Calculated properties

We ran DFT-PBEsol on the (110) facet of RuCoSi<sub>4</sub> [C2/m] (3.6 Å film) and found that its E<sub>vac</sub> − E<sub>F</sub> is 4.68 eV.
When ordered Al<sub>0.75</sub>In<sub>0.25</sub> [I4/mmm] is calculated with DFT (LDA), the volume is 18.2 A^3/atom.
When InGa3Al2P2As4 [Pm] is calculated with GFN1-xTB (tight binding), the volume is 23.1 A^3/atom.
We ran DFT-PBE on the (11-20) surface of CdHgSSe [R3m] (6.5 Å film) and found that its E<sub>surf</sub> is 0.24 J m⁻².
We ran HSE06@PBE on a (0001) surface slab of Ge<sub>3</sub>N<sub>4</sub> (about 8 Å thick) and found that its computed E<sub>g</sub> (direct) is 1.864 eV.
We ran PBE+D3 on a neutral Li interstitial in GeSi2O6 [C2] (36-atom cell) and found that its total magnetic moment per cell is 1 μ_B and its highest spin magnetic moment among all atomic sites is 0.784 μ_B.
We ran DFT-PBE on rock-salt TaC [Fm-3m] and found that its lattice constant a is 4.477 Å. Experimentally, it has a = 4.454 Å (cubic).
When neutral tin on the magnesium site (Sn<sub>Mg</sub>) in MgSn<sub>2</sub>O<sub>4</sub> [Imma] (28-atom cell, from the pure elements) is calculated with DFT-PBEsol (remark: doubtful: it includes the strain energy of another functional's geometry), the formation energy is 3.78 eV.
We ran DFT-PBEsol on BaCa<sub>2</sub>Sb<sub>2</sub> [P-3m1] and found that its computed widest band gap in the vicinity of the Fermi level is 1.365 eV and its computed energy gap between occupied and unoccupied states is 1.365 eV.
When a sheet of Hf2VS3Te3 [Cm] (2 layers) is calculated with rev-vdW-DF2 (remark: doubtful), the E<sub>vac</sub> − E<sub>F</sub> is 5.27 eV.
When the (010) facet of GaAl<sub>2</sub>P<sub>2</sub>As [Imm2] (7.8 Å film) is calculated with DFT-r2SCAN, the conduction band minimum below the vacuum level is 4.17 eV.
We ran DFT-PBEsol on ordered Hf<sub>0.5</sub>Ti<sub>0.5</sub>O<sub>2</sub> [Pmma] and found that its lattice constant a is 3.885 Å, its length of lattice vector b is 3.872 Å, its unit-cell parameter c is 10.02 Å, its calculated density is 6.399 g/cm³, its average nearest-neighbour interatomic distance is 1.978 Å and its minimum interatomic distance is 1.941 Å. In the lab, Hf0.5Ti0.5O2 (Pbcn) shows a density of 7.21 g/cm³.